Calculated properties

| crystal | case | functional | remark | C_Q(¹¹⁵In) [MHz] | asymmetry parameter of the nuclear quadrupole interaction |
|---|---|---|---|---|---|
| a-InGaZnO4 obtained at a quenching rate of 270 K ps⁻¹ | In atom (bonded to 5 O at 2.04 to 2.24 Å) (the lower in coupling of 2 such), non-defective cell, melt-quench realization 3 | DFT (r2SCAN) | such values missed their lab check, which had only other elements; a learned potential made the glass | -234 | 0.67 |